{"compound": "BaCaPb", "space_group": "P4/nmm, no. 129", "method": "PET-OMat-S (machine-learned potential)", "frequency of the lowest Γ-point optical mode (negative values denote imaginary frequencies) [cm^-1]": 48.35}
{"compound": "V2Nb2CN", "space_group": "P3m1", "method": "HSE06", "calculated band-gap energy [eV]": 0.00}
{"compound": "CsPdO6I", "space_group": "P312, no. 149", "method": "r2SCAN", "Hill-averaged shear modulus G_H [GPa]": 24.48, "VRH Young's modulus [GPa]": 64.09, "elastic stiffness coefficient c11 [GPa]": 145.2, "elastic stiffness coefficient c12 [GPa]": 69.19, "elastic stiffness coefficient c13 [GPa]": 20.34}
{"compound": "NiAu8In5", "space_group": "Amm2, no. 38", "method": "r2SCAN", "average DOS within approximately ±0.4 eV of the Fermi level [states/eV per atom]": 0.328}
{"compound": "CrPd2Ag", "space_group": "P4/mmm, no. 123", "method": "HSE06", "average DOS within approximately ±0.2 eV of the Fermi level [states/eV per atom]": 0.448, "spin polarization ratio near the Fermi energy [%]": 49.81, "largest atomic spin magnetic moment [Bohr magnetons]": 3.825}
{"compound": "CS2", "space_group": "Pnma, no. 62", "system": "1 GPa", "method": "HSE06+D3", "unit-cell edge length a [Å]": 8.540, "b-axis length [Å]": 6.428, "length of lattice vector c [Å]": 5.506, "D_calc [g/cc]": 1.673, "mean nearest-neighbour distance [Å]": 1.541, "d_min(S–first shell) [Å]": 1.541, "expt.": "CS2 (Cmce) at ambient pressure: density 1.554 g/cm³"}
{"compound": "NbVO5", "space_group": "P4/nmm", "method": "r2SCAN", "remark": "doubtful", "orientationally averaged effective hole mass (harmonic average) [m₀]": 2.027}
{"compound": "CsBe4As3", "space_group": "P4/mmm, no. 123", "system": "uniaxial strain ∥ [001]: -3%", "method": "PET-MAD-S 1.6 (machine-learned potential)", "E_strain [meV per atom]": 3.447, "longitudinal stress in uniaxial tension (+) or compression (−) [GPa]": -1.983}